Computed values

Task: estimate the r2SCAN on HSE06 geometries result for the Ca–H complex (Ca_Al–Hᵢ) in alpha-Al₂O₃ (charge +1, spin 1/2, about C1 symmetry, nucleus: H with 1 O at 0.99 Å and 1 Ca at 2.15 Å, part of the defect, 6.02 Å from the atom with the most spin).
Answer: ¹H isotropic hyperfine coupling constant 0.08 MHz, T(¹H) (A∥ = A_iso + 2T) 0.69 MHz and atomic spin population (Voronoi partitioning) 0.000 electrons

Q: What does HSE give for Sc on Hf's site next to interstitial H in monoclinic HfO2 (space group P21/c) (charge -1, spin 1/2, about C1 symmetry, nucleus: H with 1 O at 0.99 Å, 1 Hf at 2.35 Å and 1 Sc at 2.38 Å, part of the defect, 2.35 Å from the atom with the most spin) (remark: this charge is never the stable one)?
A: The ¹H isotropic hyperfine coupling constant is -12.0 MHz, the T(¹H) (A∥ = A_iso + 2T) is 11.7 MHz, the atomic spin population (Voronoi partitioning) is 0.176 electrons, the integrated s spin density inside the atomic PAW sphere is -0.002 electrons and the p-orbital spin population in the atom's PAW sphere is 0.010 electrons.

Task: estimate the PBEsol on HSE06 geometries result for the Sn–H complex (Sn_Ga–Hᵢ) in cubic GaAs (charge +1, spin 1/2, about C3v symmetry, nucleus: H with 1 As at 1.56 Å, part of the defect, 4.51 Å from the atom with the most spin) (remark: this charge is never the stable one).
Answer: ¹H isotropic hyperfine coupling constant 202 MHz, T(¹H) (A∥ = A_iso + 2T) -0.03 MHz and atomic spin population (Voronoi partitioning) 0.105 electrons